AgNCO (P21/m, no. 11), (001)-plane biaxial strain: -1% by r²SCAN+D3(BJ) → theoretical band gap E_g 3.4 eV
Fe2CoNiPd4P4 (I-42m, no. 121), strained +2.25% in shear between [100] and [001] by r2SCAN (remark: without LO-TO splitting) → ω_max(Γ) 456 cm⁻¹
BaNiSnSb (Cmcm, no. 63) by PBEsol+DMFT → largest long-lived d-shell local moment in the paramagnetic state 0.063 μB, largest unscreened (instantaneous) d-shell local moment 0.955 μB, quasiparticle mass enhancement 1.154
Hg3Zn4Te7 (I-4m2, no. 119) by Stillinger-Weber (force field) (remark: without LO-TO splitting) → ω_max(Γ) 269 cm⁻¹
rock-salt lead telluride, +3.6% axial strain in the [111] direction by DD-RSH-CAM → theoretical band gap E_g 0.7 eV [lab value: unstrained PbTe (rock salt, Fm-3m): band gap 0.31 eV (300 K)]
Pb2Ge3C (Cm, no. 8), at 2 GPa by PBEsol (remark: without LO-TO splitting) → ω_max(Γ) 617 cm⁻¹
NaCd2GaSe4 (I-42m) by rev-vdW-DF2 → ΔE_f -0.7 eV atom⁻¹
CdZn3S2Te2 (R3m) by HSE06 → theoretical direct gap E_g,dir 0.713 eV
HgSnZn2Te4 (I-4, no. 82) by r2SCAN → ρ_calc 5.843 g/cm³, ⟨d_NN⟩ 2.736 Å, cell length a 6.584 Å, cell parameter along the c axis 12.60 Å, ⟨d_NN⟩ (Hg site, 4-fold coordination) 2.882 Å
Mo2IrSi3 (P4/mmm, no. 123), (110)-plane biaxial strain: +3% by r2SCAN → electronic DOS in a window of about ±0.2 eV centered on the Fermi energy 0.638 states/eV per atom, elastic strain energy 21.42 meV/atom, avg. in-plane stress (+ = tension) 7.720 GPa
CoSnCl2F4 (P-1) by r2SCAN (remark: doubtful: it relaxed to a cell whose proportions differ from the given one's by over 8%) → polycrystalline Poisson's ratio ν (Hill average) 0.225, v_L (polycrystal) 4.032 km/s, aggregate shear-wave velocity V_S 2.402 km/s, Debye temperature from elastic constants 300.2 K
Ba3Au2Cd2As4 (P-3m1, no. 164), lattice fixed to that of Ba3Au2Zn2As4 by MACE-MPA-0 (machine-learned potential) → lowest optical-branch frequency at the BZ center (negative for an imaginary mode) 34.88 cm⁻¹